With optB88-vdW//rev-vdW-DF2, we obtain for the elementary step CH₃C(CH₂)C(C)CH₂* + * → CH₂C(C)C(CH₂)CH₂* + H* on Ru(101̄5) (remark: not checked against measurements) a reaction energy relative to isolated adsorbed species, without coadsorbate interactions of 0.03 eV.